First-principles data

alpha-GaN, phosphorus–vacancy complex (PN–VN), charge 0, spin 1/2, about Cs symmetry, nucleus: Ga with 4 N at 1.94 to 1.96 Å, 5.57 Å from the atom with the most spin, mean of 2 alike | PBEsol on HSE06 geometries (remark: the isotropic part lacks core polarization) | isotropic ⁶⁹Ga hyperfine coupling a: 46.4 MHz | axial ⁶⁹Ga hyperfine coupling b (A∥ = a + 2b): 1.72 MHz
beta-Ga<sub>2</sub>O<sub>3</sub>, gallium-site vacancy (VGa), charge +1, spin 1, on the Ga site with 4 O at a mean 1.84 Å, about C1 symmetry, nucleus: Ga with 6 O at 1.90 to 2.12 Å, 1.97 Å from the atom with the most spin | r²SCAN on HSE06 geometries (remark: a lower, rearranged state exists; the state is in doubt; the isotropic part lacks core polarization; in a test radical the isotropic part was over 25% off the all-electron value) | isotropic ⁶⁹Ga hyperfine coupling a: -43.6 MHz | axial ⁶⁹Ga hyperfine coupling b (A∥ = a + 2b): -0.55 MHz